First-principles data

lithium lead iodide (space group Cmc2₁) was studied in HSE06+D3, where its magnetic moment equals 0.00 μB/atom.

Within PBE0, magnesium zirconate (space group R3c) is found to have a magnetic moment of 0.00 μB/atom.

Zr₂GeTe (space group R3m) was studied in DFT (r2SCAN), where its magnetic moment equals 0.00 μB/atom.

Ba3Ga4O9 (space group P-1) was studied in r²SCAN0, where its magnetic moment equals 0.00 μB/atom.

HgGeTe (space group P3m1) was studied in r²SCAN+rVV10, where its magnetic moment equals 0.00 μB/atom.

monoclinic barium disilicate was studied in DFT (r2SCAN), where its magnetic moment equals 0.00 μB/atom.

Ca₂ScNbO₆ (space group P2₁/c) was studied in hybrid DFT (HSE06), where its magnetic moment equals 0.00 μB/atom.

Within r²SCAN+rVV10, Ag₂BiCuSe₄ (space group I4̄) is found to have a magnetic moment of 0.00 μB/atom.